DFT results

GaAlN2 [P3m1], P3m1 order with 12% unlike pairs by DFT-PBEsol → volume per atom 10.9 Å3/atom
magnesium tin nitride [P3m1] by DFT-PBEsol → Hill shear modulus 56.89 GPa, Hill-averaged Young's modulus 147.8 GPa, stiffness matrix element C11 215.7 GPa, stiffness matrix element C12 95.43 GPa, stiffness matrix element C13 71.45 GPa, stiffness matrix element C33 200.5 GPa
delta-Ni2Al3 by EAM (force field) → volume per atom 15.7 Å3/atom
Mo3ReS4Te4 [Pm], at 2 gigapascals by rev-vdW-DF2 → density of states within about 0.4 eV of the Fermi energy 0.360 states/eV per atom
wurtzite aluminium phosphide [P63mc] by PBEsol+D3(BJ) → volume per atom 20.0 Å3/atom
θ-aluminium oxide [C2/m], (001) plane strained biaxially by +2%, remaining dimensions unchanged by DFT-PBE → electron effective mass 0.36 m0
VFeO3 [R32] by DFT-PBE → density of states within about 0.2 eV of the Fermi energy 0.864 states/eV per atom, spin polarization ratio near the Fermi energy 5.25 %, largest local magnetic moment (spin contribution) 3.466 μ_B
HfNF [F-43m] by r2SCAN+D3(BJ)-ATM → relative permittivity εr (electronic contribution, averaged over directions) 5.615
ordered Ge1.5Si1.5N4 [C2], (100) plane strained biaxially by -3%, remaining dimensions unchanged by DFT-PBEsol → mean in-plane stress σ∥ (positive = tensile) -16.28 GPa
TiWNbC2 [R3m] by DFT (LDA) → density of states within about 0.2 eV of the Fermi energy 0.388 states/eV per atom
Ge4SnSiN8 [R3m] by PET-OMat-S+D3(BJ) (machine-learned potential) → volume per atom 10.3 Å3/atom
Sc3GaH12 [R-3m] by DFT-PBEsol → volume per atom 15.8 Å3/atom
ordered CsTa0.5Nb0.5O3 [Pmm2] by PET-MAD-S 1.6+D3(BJ) (machine-learned potential) → volume per atom 17.8 Å3/atom
WPdGe2 [P21] by PET-OMat-S (machine-learned potential) → lowest ω_opt(Γ) (< 0 if imaginary) 87.38 cm^-1
SrI2 [Fm-3m], +3% biaxial strain in the (001) plane, other dimensions held by HSE06@PBE → calculated band gap Eg 3.96 eV
AuGaSSe [Cm], +1% (001) biaxial strain by PBEsol+D3(BJ) → avg. Fermi velocity vF 2.621 10⁵ m/s